| crystal | method | zinc-carbon distance in the activated complex (bond being broken) [angstrom] | transition-state C–H distance for the bond being formed [angstrom] | absolute value of the transition-state imaginary frequency, frozen slab [cm⁻¹] | net Bader charge of the adsorbate at the transition state [e] | ZPE correction to Ea,fwd [eV] |
|---|---|---|---|---|---|---|
| elementary step *Zn(C₂H₅) + *H → *Zn + *C₂H₆ over Pt(111) | rev-vdW-DF2 | 2.15 | 1.61 | 913 | 0.66 | -0.01 |